{"formula": "ordered Si0.5Sn0.5(001)", "sg": "I213", "case": "H-capped slab of thickness 10.7 Å", "xc": "DFT (LDA)", "work function [eV]": 4.29}
{"formula": "VAu3", "sg": "P4/nmm", "case": "(110) surface, 8.8 Å film", "xc": "DFT (r2SCAN)", "remark": "doubtful: the cell isn't fully relaxed", "work function [eV]": 4.85}
{"formula": "SrCoRuGe2", "sg": "I-4m2", "case": "(100) surface, 6.2 Å film", "xc": "r2SCAN+rVV10", "work function [eV]": 3.95}
{"formula": "HfZr4CN4(010)", "sg": "Imm2", "case": "4.6 Å thick film", "xc": "DFT (PBEsol)", "work function [eV]": 2.57}
{"formula": "HfZrN(11-20)", "sg": "P3m1", "case": "11.3 Å thick film", "xc": "DFT (r2SCAN)", "work function [eV]": 3.07}
{"formula": "NbW2Mo4", "sg": "Fmmm", "case": "(110) surface, 5.1 Å film", "xc": "r2SCAN+SOC", "work function [eV]": 4.13}
{"formula": "ZrW4Mo5(101)", "sg": "P4/mmm", "case": "12.4 Å thick film", "xc": "DFT (PBEsol)", "work function [eV]": 4.11}
{"formula": "aluminum orthoarsenate (AlAsO4)", "sg": "P21", "case": "(100) facet, 13.3 Å thick film", "xc": "DFT (LDA)", "remark": "doubtful: a missing or small moment may come from starting with too little spin, or none", "work function [eV]": 7.61}
{"formula": "RuNi4Al5(100)", "sg": "C2/m", "case": "17.8 Å thick film", "xc": "hybrid DFT (HSE06)", "work function [eV]": 4.29}
{"formula": "PdAu3In2(001)", "sg": "C2/m", "case": "8.9 Å thick film", "xc": "HSE12s", "work function [eV]": 4.29}
{"formula": "Mg5Bi", "case": "(10-10) film, about 8 Å thick ({11-20} on the underlying hexagonal axes), with Cd for the outermost Mg", "xc": "DFT (PBEsol)", "work function [eV]": 3.81}
{"formula": "Au8Ag3", "case": "(100) surface slab, around 13 Å thick, {510} surface in the parent cubic setting, substitutional Hg on the outermost Au sites", "xc": "WC", "work function [eV]": 4.13}
{"formula": "YbPb3", "case": "(111) surface slab, roughly 8 Å in thickness, outermost Pb sites occupied by Pd", "xc": "DFT (PBEsol)", "work function [eV]": 3.56}
{"formula": "PbSn5Te6(010)", "sg": "C2/m", "case": "6.7 Å thick film", "xc": "SCAN+rVV10", "work function [eV]": 4.58}
{"formula": "ordered Zr0.5Ti0.5MoC2(010)", "sg": "C2/m", "case": "7.7 Å thick film", "xc": "DFT (PBEsol)", "work function [eV]": 3.84}
{"formula": "Ba6Mg5Ag(010)", "sg": "Cmmm", "case": "9.0 Å thick film", "xc": "r2SCAN+SOC", "work function [eV]": 2.65}
{"formula": "CsMo3Te3", "case": "(10-10) film, about 9 Å thick, with Rb for the outermost Cs", "xc": "DFT (LDA)", "remark": "doubtful", "work function [eV]": 3.18}
{"formula": "ordered Rb0.5K0.5Au(010)", "sg": "Amm2", "case": "9.3 Å thick film", "xc": "DFT (r2SCAN)", "remark": "doubtful: the cells may differ in a second way, such as a distortion that only some of them made, so their differences needn't come from the stated change", "work function [eV]": 2.19}
{"formula": "MnPt7Si2(100)", "sg": "I4/mmm", "case": "3.9 Å thick film", "xc": "HSE12s", "remark": "not the ground state", "work function [eV]": 5.07}
{"formula": "ZrNb2WN4(11-20)", "sg": "P3m1", "case": "4.5 Å thick film", "xc": "DFT (r2SCAN)", "work function [eV]": 3.88}
{"formula": "HfVAu4(101)", "sg": "P4/mmm", "case": "9.6 Å thick film", "xc": "DFT (r2SCAN)", "work function [eV]": 4.81}
{"formula": "Sc3GeS2", "case": "(001) film, about 11 Å thick ({110} on the underlying cubic axes), with Al for the outermost Sc", "xc": "DFT (r2SCAN)", "work function [eV]": 4.55}
{"formula": "Y5Ir4Ni(110)", "sg": "P4/mmm", "case": "4.7 Å thick film", "xc": "r2SCAN+rVV10", "work function [eV]": 3.26}
{"formula": "molybdenum hemicarbide (Mo2C)", "sg": "R-3m", "case": "(11-20) facet, 7.4 Å thick film", "xc": "HISS", "work function [eV]": 4.01, "measured": "Mo2C (phase not stated): work function = 4.74 eV"}
{"formula": "IrCuO4(110)", "sg": "I41md", "case": "8.8 Å thick film", "xc": "DFT (LDA)", "work function [eV]": 6.86}
{"formula": "TaCo2Ni", "case": "(100) surface slab, roughly 9 Å in thickness, outermost Co sites occupied by Ru", "xc": "DFT (r2SCAN)", "remark": "doubtful", "work function [eV]": 4.65}
{"formula": "ZrTa2Al4", "sg": "I4/mmm", "case": "(101) surface, 8.4 Å film", "xc": "DFT (LDA)", "work function [eV]": 4.62}
{"formula": "V2MoMn(110)", "sg": "F-43m", "case": "6.2 Å thick film", "xc": "DFT (PBEsol)", "work function [eV]": 4.80}
{"formula": "CoPdNi4(11-20)", "sg": "P3m1", "case": "7.6 Å thick film", "xc": "DFT (PBEsol)", "work function [eV]": 4.63}
{"formula": "LaY4Au5", "case": "(110) surface slab, film thickness ~10 Å", "xc": "MS0", "work function [eV]": 3.19}
{"formula": "Zn3Al(110)", "sg": "P4/mmm", "case": "7.8 Å thick film", "xc": "hybrid DFT (HSE06)", "remark": "doubtful", "work function [eV]": 4.46}
{"formula": "Mg2ScPd", "sg": "F-43m", "case": "(110) surface, 9.4 Å film", "xc": "DFT (LDA)", "work function [eV]": 3.64}